Calculated properties

When tetragonal FeCoIr2 in #119 is calculated with r2SCAN, the Fe 3d partial density of states at the Fermi level per eV per Fe atom is 0.47, the Co 3d partial density of states at the Fermi level per eV per Co atom is 1.35 and the Ir 5d partial density of states at the Fermi level per eV per Ir atom is 0.74.